We ran PBEsol, with independent particles on Ga6Co5 (#71) (gap: HSE06) and found that its absorber thickness for OD = 3 at λ = 193 nm is 35 nm, its n_film(193 nm) is 2.07 and its extinction coefficient k of the film at 193 nm is 2.94. When Sn4TeS3 (Pm) is calculated with r2SCAN, the density ρ is 5.21 g/cm3, the ΔE vs. competing phases is 29 meV/atom and the cohesive energy (E_coh) is 3.42 eV atom⁻¹. We ran r2SCAN on InCuTeS (#24) and found that its lattice contribution to the thermal conductivity along a at 300 K (Boltzmann transport, r2SCAN functional) is 5.76 W m-1 K-1, its BTE-calculated b-direction phonon thermal conductivity κph at 300 K in r2SCAN is 5.45 W m-1 K-1, its c-axis lattice thermal conductivity at 300 K from the Boltzmann transport equation with r2SCAN is 4.52 W m-1 K-1, its phonon mean free path at which the normalized cumulative κL reaches 0.5 (BTE with r2SCAN, T = 300 K) is 94.1 nm, its isotope-pure κph at T = 300 K, averaged over directions (BTE, r2SCAN) is 5.30 W m-1 K-1 and its fractional four-phonon contribution to the inverse lifetime of heat-carrying phonons at 300 K from Boltzmann transport theory at the r2SCAN level is 19.6 %. When calcite-type LuBO3 is calculated with G0W0 with spin-orbit coupling, the theoretical Eg is 7.86 eV. We ran strained cells' stresses (r2SCAN+rVV10) on Cu2SiSe3 (#9) and found that its longitudinal elastic modulus (AMSET input) is 117 GPa. When ordered HgTe0.25S0.75 (#160) is calculated with r2SCAN+rVV10, the ΔEf is -0.16 eV atom⁻¹. We ran r2SCANh on K2SrTi10O22 (Cm) (remark: without LO-TO splitting) and found that its highest Γ-point phonon frequency is 985 cm⁻¹. We ran phonons at Γ and the response to a field (r2SCAN+rVV10) on In2Sb4S9 (#165) and found that its static dielectric constant used in AMSET is 62.1 and its effective polar optical phonon energy ħω_po is 32 meV. When a (015)-oriented surface of ZnNi5Fe4 (#47) is calculated with r2SCAN, the γ_surf is 2.15 J/m2. We ran r2SCAN on VAlO4 (#152) and found that its B0 is 13 GPa. We ran a learned potential, quasi-harmonic to first order, on a structure that the potential relaxed and DFT didn't on Nb2C (#164) and found that its average linear thermal expansion coefficient at 300 K (machine-learning potential) is 4.5 10⁻⁶/K, its average coefficient of linear thermal expansion between 300 and 1000 K from a machine-learned interatomic potential is 5.2 10⁻⁶/K, its thermodynamic Grüneisen parameter at 300 K computed with a machine-learned interatomic potential is 1.37, its constant-volume temperature derivative of pressure at 300 K from a machine-learned force field is 3.17 MPa/K, its axial thermal expansivity along a at T = 300 K using a machine-learned force field is 4.8 10⁻⁶/K and its MLIP-predicted axial thermal expansion coefficient αb at 300 K is 4.8 10⁻⁶/K. In the lab, Nb2C (phase not stated) shows a linear thermal expansion coefficient of 7 10⁻⁶/K (285 to 463 K). When ordered ZnTe0.5Se0.5 (#115) is calculated with r2SCAN+rVV10, the density ρ is 5.56 g/cm3, the ΔE vs. competing phases is 25 meV/atom and the cohesive energy (E_coh) is 2.80 eV atom⁻¹. When half-Heusler NiScSb (temperature: 600, bands: hse06, doping: 19) is calculated with r2SCAN's bands fitted to HSE06's (with spin-orbit coupling), the Eg used (HSE06+SOC, < 0 for band overlap) is 0.35 eV. When Si2Se (#64) is calculated with r2SCAN, the density ρ is 3.53 g/cm3, the ΔE vs. competing phases is 176 meV/atom and the cohesive energy (E_coh) is 4.04 eV atom⁻¹. We ran HSE06 on ZnSiAs2 (#115) and found that its theoretical Eg is 0.86 eV. In the lab, ZnSiAs2 (chalcopyrite, I-42d) shows a band gap of 1.7 eV (300 K, direct). When bcc Mo is calculated with r2SCAN, the width of the photon-energy interval showing hyperbolic behaviour is 0.00 eV, the C* value in CIELAB colour space is 1, the lightness in CIE L*a*b* colour space is 81.8, the CIE a* is -1, the b* is 0.0 and the lowest plasma energy ħω_p over all polarisations is 8.67 eV. When Hg2CuSe3 (#44) is calculated with r2SCAN, the ΔEf is -0.20 eV atom⁻¹. We ran HSE06 on Li2MnSnSe4 (Pc) and found that its theoretical Eg is 2.58 eV. As measured, Li2MnSnSe4 (orthorhombic) has a band gap of 2.03 eV. We ran PBEsol on orthorhombic LuLaO3 (temperature: 300) and found that its largest principal value of the PBEsol BTE lattice thermal conductivity tensor at 300 K is 2.16 W m-1 K-1, its PBEsol-BTE mean phonon thermal conductivity at 300 K neglecting phonon-isotope scattering is 2.14 W m-1 K-1, its proportion of heat-carrying phonon scattering caused by 4-phonon interactions at 300 K (Peierls-Boltzmann equation, DFT-PBEsol) is 24.0 %, its Λ50 (PBEsol phonon BTE, 300 K) is 24.2 nm, its κL along a at 300 K (PBEsol, phonon BTE) is 2.10 W m-1 K-1 and its PBEsol phonon thermal conductivity in the b direction at 300 K from Boltzmann transport theory is 2.16 W m-1 K-1. We ran r2SCANh on SnGaCuS4 (#82) and found that its theoretical Eg is 2.03 eV. We ran r2SCAN+U on ReCoBa2O6 (#225) and found that its ΔEf is -2.43 eV atom⁻¹. We ran Boltzmann equation in r2SCAN+rVV10 on SnGaAgS4 (#82) (temperature: 300) and found that its average κL at 300 K (BTE, r2SCAN) is 3.75 W m-1 K-1, its vdW-corrected r2SCAN phonon thermal conductivity κph in the direction of poorest heat conduction at 300 K is 1.48 W m-1 K-1, its r2SCAN+rVV10 anisotropy ratio (max/min) of the lattice thermal conductivity at 300 K is 3.31, its mean relative phonon linewidth at 300 K (dispersion-corrected r2SCAN) is 2.4 % and its relative coherence contribution to the lattice thermal conductivity at 300 K (BTE, r2SCAN) is 3.44 %. We ran r2SCAN on ZnFe4 (#166) and found that its modulus of rigidity (G) is 66 GPa and its Young's modulus is 174 GPa. When Dy5Sb2 (#63) is calculated with Meep, on r2SCAN, the wire-grid polarizer extinction ratio at 365 nm is 24.9 dB and the wire-grid polarizer transmittance at 365 nm is 66 %.